Computed values

DFT-HSE06 predicts that the Ca(Hf)–Cu(i) center in monoclinic HfO2 (space group P21/c, #14) (charge +2, spin 1/2, about C1 symmetry, nucleus: Ca with 7 O at 2.18 to 2.39 Å and 1 Cu at 2.56 Å, part of the defect, 2.37 Å from the atom with the most spin) (remark: the isotropic part lacks core polarization) has an isotropic ⁴³Ca hyperfine coupling a of -2.67 MHz and an axial ⁴³Ca hyperfine coupling b (A∥ = a + 2b) of -1.41 MHz. LAK on r2SCAN geometries gives an In atom (bonded to 5 O; 2.55 Å from the defect) (the lower in coupling of 2 such) at interstitial H (charge +1; as a hydroxyl; nearest metals In at 2.5 Å, In at 2.6 Å, In at 2.6 Å, In at 2.7 Å and In at 3.2 Å) in amorphous indium gallium zinc oxide with an atomic ratio of In:Ga:Zn = 10:1:1 (remark: such values missed their lab check, which had only other elements; a learned potential made the glass) a quadrupole coupling C_Q of ¹¹⁵In of -277 MHz. HSE06 ΔSCF on r2SCAN+rVV10 geometries gives a surface Cl atom (bonded to In of the adsorbate; 1.5 Å above the adsorbate-free surface's top heavy atom) beside reacted InMe3 (split into CH3ClIn (with Cl from the slab, on Si) and C2H6 (with no bond to the surface)) on chlorine-passivated Si0.5Ge0.5(100)-2×1 surface (one Cl on each dimer atom) (coverage 0.82 per nm²) (remark: its lab check passed, but had no case like this; one random arrangement of the alloy; other products may be lower) a core-level Cl 2p3/2 binding energy (from the vacuum level of the adsorbate-free surface, calibrated to one measured line) of 203.25 eV. DFT-HSE06 predicts that a Ni(Zr) center in monoclinic ZrO2 (charge -2, spin 1, about C1 symmetry, nucleus: O with 3 Zr at 2.11 to 2.21 Å and 1 Ni at 2.21 Å, 2.21 Å from the atom with the most spin) has a principal ¹⁷O hyperfine value (smallest in size) of -12.2 MHz, a principal ¹⁷O hyperfine value (middle in size) of -12.2 MHz, a principal ¹⁷O hyperfine value (largest in size) of -21.0 MHz and a core-polarization part of the isotropic ¹⁷O hyperfine coupling of 1.61 MHz. B2GP-PLYP-D3(BJ)//ωB97X-D3(BJ) gives the gas-phase dissociative ionization e⁻ + La(vinyl)3 → La(vinyl)2⁺ + C2H3 + 2 e⁻ (remark: not checked against measurements) a thermochemical threshold energy at 0 K of 8.16 eV. TASK gives an O vacancy with added H near the interface of amorphous ZrO2 on amorphous Al2O3 (0.6 Å into the amorphous ZrO2 from interface 1) (remark: one site in one model; a metastable level in HSE06; the glass itself may hold the carrier; the passivant doesn't stay bonded at the defect; a nearby site is lower; a lower state of another sort isn't counted; includes a wider rearrangement of the stack; its depth differs with its charge; the same calculation in HSE06 missed its lab check) a transition level above valence band of amorphous ZrO2 (+2/+1) of 0.96 eV. optB88-vdW//rev-vdW-DF2 predicts that Zr(N(CH3)2)3Cp adsorbed on Al-terminated D023-ZrAl3(110) (remark: the same calculation in rev-vdW-DF2 missed its lab check on binding energies) has a harmonic free energy of adsorption at 10 Pa (200 °C) of 0.03 eV, a harmonic free energy of adsorption at 10 Pa (300 °C) of 0.38 eV and a harmonic free energy of adsorption at 10 Pa (400 °C) of 0.73 eV. DFT-PBEsol predicts that the band of the Al-O stretch of OH bonded to two Al and Hf (one mode per cell) at the reacting site after the step O-H* + HfI4 → O-HfI3* + HI on hydroxylated alpha-Al2O3 (0001) carrying 15.3 × 10¹⁴ bridging OH/cm² (1.4 nm² cell) (remark: the product may have lower forms) has a mean length of the stretching bonds of 1.868 Å. r2SCAN+rVV10 predicts that a Si atom (in C3H9Si; bonded to 3 C, and to O of the surface) of reacted SiMe3(NMe2) (split into C3H9Si (on O) and C3H9N (with CH3 from the slab, with no bond to the surface)) on α-cristobalite SiO2(101) slab carrying 4.9 OCH3 per nm² of surface (coverage 0.61 per nm²) (remark: other products may be lower) has a shortest bond length Si-C of 1.85 Å, a longest bond length Si-C of 1.87 Å, a bond length Si-O (to the surface) of 1.66 Å and a height above the adsorbate-free surface's top heavy atom of 0.7 Å. DD-PBE0 on HSE06 geometries predicts that the N(i)–N(i) center in AlN (charge -1, spin 1/2, about C1 symmetry, nucleus: Al with 4 N at 1.82 to 1.90 Å, 4.18 Å from the atom with the most spin) has a quadrupole coupling eQVzz/h of ²⁷Al of -5.12 MHz and a net spin on the atom (in its Voronoi cell) of 0.006 electrons. DFT-HSE06 predicts that substitutional As on the Si site near the Si3N4 surface covered with SiO2 (1.1 Å into the amorphous SiO2 from interface 2, at a site bonded to 1 N + 3 O) (remark: one site in one model; this method missed its lab check) has an effective correlation energy U (charge 0) of 0.23 eV. DFT-r2SCAN gives the (111) face of cubic SrF2 (space group Fm-3m, #225) (fluorite-type structure, 16.7 Å slab, relaxed in the 1×1 cell, cut between atomic planes 1.67 Å apart, with F outermost on both sides) (remark: may be a surface state) a depth of the highest filled level below the vacuum level of 8.10 eV.